{"compound": "Ba2CrWO6", "space_group": "#139", "method": "r2SCAN+U", "largest local moment [μ_B]": 2.39, "μ_0M [T]": 0.00, "E(lowest non-FM order) − E(FM) [meV per magnetic atom]": -82}
{"compound": "Sr3Au4Al4", "space_group": "#217", "method": "DFT (r2SCAN)", "calculated density [g cm⁻³]": 7.46, "energy relative to the most stable decomposition products [meV atom⁻¹]": 2, "energy of cohesion [eV atom⁻¹]": 3.73, "DOS at E_F [per eV per atom]": 0.76}
{"compound": "Au8Sc7VS16", "space_group": "#12", "method": "r2SCANh", "calculated density [g cm⁻³]": 5.70, "energy relative to the most stable decomposition products [meV atom⁻¹]": 24}
{"compound": "Mo3Si4", "space_group": "#139", "system": "phosphorus interstitial defect (P_i)", "method": "DFT (r2SCAN)", "effective volume of one added phosphorus atom [Å³]": 21.0, "change in total magnetic moment of the cell on adding one P atom [μ_B]": 0.00}